Computed values

1. cobalt digermanide(10-10) surface [P-3m1], 5.3 Å film: PBE density of states within about 0.2 eV of the Fermi level 0.742 states/eV per atom, spin polarisation near the Fermi level -29.66 %
2. Ta3Ti [Cmmm]: PBE density of states within about 0.2 eV of the Fermi level 1.667 states/eV per atom, mean Fermi velocity 3.325 10⁵ m/s
3. dimanganese antimonide(100) surface [P4/nmm], 9.7 Å film: r²SCAN (remark: not the ground state; doubtful: the cells may differ in a second way, such as a distortion that only some of them made, so their differences needn't come from the stated change) density of states within about 0.2 eV of the Fermi level 0.683 states/eV per atom, spin polarisation near the Fermi level -4.28 %, largest spin moment on one atom 3.968 μB
4. LaRhGe3(100) surface [I4mm], 6.6 Å film: vdW-DF-C09 density of states within about 0.2 eV of the Fermi level 0.368 states/eV per atom
5. monoclinic trinickel tetraselenide(001) surface, 10.5 Å film: r²SCAN density of states within about 0.2 eV of the Fermi level 0.663 states/eV per atom
6. TiCoSi(001) surface [Pnma], 13.8 Å film: PBE density of states within about 0.2 eV of the Fermi level 1.054 states/eV per atom
7. HfZrTiSe6 [Cm]: PBE+D3(BJ) (remark: doubtful) density of states within about 0.2 eV of the Fermi level 0.171 states/eV per atom
8. molybdenum: LDA density of states within about 0.2 eV of the Fermi level 0.598 states/eV per atom, mean Fermi velocity 7.952 10⁵ m/s
9. rock-salt indium nitride(001) surface, 18.6 Å film: PBE density of states within about 0.2 eV of the Fermi level 0.040 states/eV per atom
10. TiZrN2 [P4/mmm], (110) surface, 6.6 Å film: r2SCAN+SOC (remark: doubtful) density of states within about 0.2 eV of the Fermi level 0.432 states/eV per atom
11. PtCoO2(11-20) surface [R-3m], 5.6 Å film: PBEsol density of states within about 0.2 eV of the Fermi level 0.644 states/eV per atom
12. RuIr(11-20) surface [R-3m], 5.4 Å film: PBE density of states within about 0.2 eV of the Fermi level 1.275 states/eV per atom
13. CuNi3, (111) thin film, about 8 Å thick, with Pt for the outermost Cu: PBE density of states within about 0.2 eV of the Fermi level 1.506 states/eV per atom, spin polarisation near the Fermi level -69.37 %, largest spin moment on one atom 0.605 μB
14. In3AsSb2 [P3m1]: PBEsol (remark: doubtful) density of states within about 0.2 eV of the Fermi level 0.040 states/eV per atom
15. InSb, (010) film, about 9 Å thick: LDA (remark: doubtful) density of states within about 0.2 eV of the Fermi level 0.383 states/eV per atom
16. PdIn2, (010) film, about 7 Å thick ({100} on the underlying tetragonal axes), with Sn for the outermost In: WC (remark: doubtful) density of states within about 0.2 eV of the Fermi level 0.487 states/eV per atom
17. TiMoC(100) surface [I-4m2], 8.5 Å film: LDA density of states within about 0.2 eV of the Fermi level 0.798 states/eV per atom
18. NbW3 [Cmmm], (010) surface, 4.5 Å film: PBEsol (remark: doubtful) density of states within about 0.2 eV of the Fermi level 1.066 states/eV per atom
19. AuAg3, (0001) thin film, about 7 Å thick, with Pt for the outermost Ag: PBEsol (remark: doubtful) density of states within about 0.2 eV of the Fermi level 0.802 states/eV per atom
20. LaCu2(10-11) surface [P6/mmm], 5.3 Å film: AM05 density of states within about 0.2 eV of the Fermi level 0.785 states/eV per atom
21. CsCl-type LaZn [Pm-3m], (110) surface, 8.0 Å film: PBE density of states within about 0.2 eV of the Fermi level 0.897 states/eV per atom
22. TiTaRu2 [P4/mmm]: PBE density of states within about 0.2 eV of the Fermi level 0.767 states/eV per atom, mean Fermi velocity 3.328 10⁵ m/s
23. RuB2 [Pmmn], (100) surface, 7.1 Å film: r²SCAN density of states within about 0.2 eV of the Fermi level 0.290 states/eV per atom
24. copper(111) surface, 4.2 Å film: r2SCAN+D3(BJ) density of states within about 0.2 eV of the Fermi level 0.334 states/eV per atom